Calculated properties

Formula  Symmetry  Case  Theory  Remark  Result
W(100) without adsorbates  -  one impact of a neutral 8 eV He atom, incident along the normal, on a line that passes 0.35 Å from W 1.5 Å below the top and 1.87 Å from W 3.1 Å below the top, slab at 0 K  r²SCAN molecular dynamics  not checked against measurements; one trajectory, not a mean  exit energy of the reflected He 7.12 eV; retained energy fraction of reflected He 89.0 %; outgoing angle of the reflected helium atom with respect to the surface normal 21 deg; scattering angle θ of reflected helium (from the direction of incidence) 159 deg
NiSc3C4  Immm, No. 71  r2SCAN-relaxed structure, a < b < c  LAK + Boltzmann transport with a constant mean free path  not checked against measurements  three-axis-averaged transverse orbital Δρ/ρ(0) at Bℓ = 100 T nm (ℓ the mean free path) 1.7 %; three-axis-averaged transverse orbital Δρ/ρ(0) at Bℓ = 1000 T nm (ℓ the mean free path) 70 %; orbital Δρ/ρ (B ∥ I, three-axis average, Bℓ = 100 T nm) 0.36 %; orbital Δρ/ρ (B ∥ I, three-axis average, Bℓ = 1000 T nm) 8.6 %
bare NiSi(010), in the setting Pnma, whose b is the shortest axis  -  In atom (bonded to 2 C, and to 2 Ni of the surface) of intact adsorbed InMe3, coverage 0.89 per nm²  PBEsol ΔSCF on r²SCAN+rVV10 geometries  not checked against measurements; the thin slab distorts; the surface is metastable, as it has a lower form; partly dissociated, with a bond stretched by over 18%; at best metastable, as a reacted form is lower  core-level In 3d5/2 binding-energy shift (relative to In bonded to 3 C in gaseous InMe3, after adding the adsorbate-free surface's work function) -1.96 eV
process GeCl3(NSi2H6)(g) + e⁻ → GeCl3(g) + NSi2H6⁺(g, rearranged) + 2e⁻  -  -  r²SCAN-D4//ωB97X-D3(BJ)  not checked against measurements  thermochemical threshold at 0 K 9.51 eV
thermal ALD cycle for Al3Ti on the Al-terminated (110) face of Al3Ti with Ti(CH3)Cl3 in the first half-cycle and AlH3(N(CH3)3) in the second  -  doses: 10 Pa for 2 s then 100 Pa for 10 s, with 5 s purges  a mean-field microkinetic model on optB88-vdW//rev-vdW-DF2 (worse than guessing on published processes)  this model missed its lab check; the model has no sink for the precursor's carbon, so any that stays limits growth; some by-products' volatility is assumed; saturation is unsure, as dense layers rebuild the surface; the cycles deposit an excess of the co-reactant's metal, off the film's composition, with solid AlN favoured; the amount may depend on the film's assumed reach; the co-reactant alone keeps depositing its own metal  net per-cycle Al growth at 300 °C 1.2e+07 atoms/nm²; net per-cycle Ti growth at 300 °C 7.4 atoms/nm²; net per-cycle Al growth at 400 °C 180000 atoms/nm²; net per-cycle Ti growth at 400 °C 8.0 atoms/nm²
m-ZrO2  -  complex of a Cl dopant on an O site and a N dopant on an O site, most stable geometry for each charge state  HSE06 hybrid DFT  not checked against measurements  P_min (q = 0), lowest principal value of the elastic dipole tensor P_ij (P > 0 for expansion) 0.5 eV; intermediate eigenvalue of the elastic dipole tensor in charge state 0 (positive for lattice expansion) 7.9 eV; largest principal value of the elastic dipole tensor in charge state 0 (positive for lattice expansion) 23.4 eV
an isolated pair of neutral B and N atoms  -  lowest electronic state found, relative to the separate atoms  scalar-relativistic PBE0  not checked against measurements  interaction energy at a separation of 0.05 Å 7370.6 eV; interaction energy at a separation of 0.07 Å 4737.5 eV; interaction energy at a separation of 0.1 Å 2869.7 eV; interaction energy at a separation of 0.125 Å 2044.1 eV; interaction energy at a separation of 0.15 Å 1515.7 eV; interaction energy at a separation of 0.2 Å 895.6 eV
amorphous In-Zn oxide (In:Zn = 2:1)  -  In atom (bonded to 5 O; 2.93 Å from the defect) at interstitial H (charge -1; as a hydroxyl; nearest metals Zn at 2.3 Å, Zn at 2.5 Å, In at 2.7 Å, In at 2.9 Å and In at 2.9 Å)  r2SCAN meta-GGA  not checked against measurements; a learned potential made the glass; it may ionize in a larger cell; metals trap two of the electrons, and in HSE06 such forms are almost never as stable as charge +1; includes a lasting rearrangement of the glass; without the cell's charged background, about 0.2 eV higher per unit of positive charge; with the core hole its sign may differ  initial-state In 1s core-level binding energy shift relative to the In average in the defect-free film -0.33 eV; initial-state contribution to the In 1s binding energy shift, referenced to the same atom with no defect present 0.18 eV
H-covered 4H-SiC(0001) with bilayer steps  -  reaction NH2(g) + H* → NH3(g) (abstraction by a radical) at a surface C atom at a step's edge, 2.62 nm² cell  HSE06-D3(BJ)//r²SCAN+rVV10  not checked against measurements  energy of adsorption before reaction, with negative values for bound states -0.22 eV; energy of the separated products relative to the separated reactants -0.37 eV; pre-desorption reaction energy, from separated reactants to adsorbed products -0.63 eV; desorption energy E_des (gaseous product) 0.26 eV
polar orthorhombic (Pca21) HfO2 with Al on 6.25% of the cation sites and compensating vacancies on 1.56% of the O sites  -  (111) film at -2% biaxial strain, one quasi-random Hf30Al2O63 cell, uniform polarization reversal with the polar and spacer layers swapping roles  r2SCAN meta-GGA  the same calculation in r2SCAN+rVV10 missed its lab check; the polar phase is strongly distorted; the saddle didn't fully converge; real films switch at far lower fields  intrinsic coercive field from the maximum slope of the switching path, forward 5.4 MV/cm; E_c (intrinsic, max. path slope, backward) 2.8 MV/cm
Sr+Mo co-substituted ZrO2 with the tetragonal P42/nmc structure (cation-site fractions: 6.25% Sr, 6.25% Mo)  -  unstressed, disorder represented by a single Zr28Sr2Mo2O64 quasirandom cell  r²SCAN+rVV10  this method missed its lab check  mean static dielectric constant at fixed strain 36.8; ε_min^S (static, smallest principal value) 23.6; middle eigenvalue of the static dielectric tensor at fixed strain 41.1; highest principal component of the static clamped-strain permittivity 45.8
Ga2O3 with an amorphous structure  -  O atom (neighbours Ga at 1.88 Å (which has 4 O), Ga at 1.89 Å (4 O), Ga at 1.95 Å (5 O); 1.97 Å from the defect) at an O vacancy (charge +2; the missing O was bonded to 2 Ga; nearest metals Ga at 2.4 Å, Ga at 2.7 Å, Ga at 3.0 Å, Ga at 3.3 Å and Ga at 3.5 Å), 1 eV broadening, energies calibrated against the measured ZnO peak  r²SCAN with a full core hole  such values missed their lab check; a learned potential made the glass  leading-edge position of the O K-edge XAS at σ_abs = 0.25 Mb 532.91 eV; center of mass of the O K-edge XAS spectrum between 528 and 548 eV 539.01 eV; O K-edge NEXAFS peak position (1st of 4) 534.1 eV; photon energy of O K-edge absorption peak 2 of 4 537.4 eV; energy position of peak 3 of 4 in the O K-edge absorption spectrum 539.6 eV; O K-edge XANES peak energy (peak 4 of 4) 543.4 eV